First-principles data

| crystal | space group | experiment | functional | result |
|---|---|---|---|---|
| cubic CsPbCl3 | Pm-3m | shear modulus 5.67 GPa (cubic perovskite, single crystal, 323 K, isotropic Hill average from single-crystal elastic constants, ultrasonic pulse), Poisson's ratio 0.373 (cubic perovskite, single crystal, 323 K, isotropic Hill average from single-crystal elastic constants, ultrasonic pulse) | DFT-LDA | G (polycrystalline average) 10.7 GPa; E_iso 28.6 GPa; aggregate Poisson's ratio 0.338; c11 70.8 GPa; c12 8.8 GPa; c13 8.8 GPa |
| OsGe2 | C2/m | - | r2SCAN meta-GGA | a-axis length 9.011 Å; b-axis lattice constant 3.118 Å; cell parameter along the c axis 7.719 Å |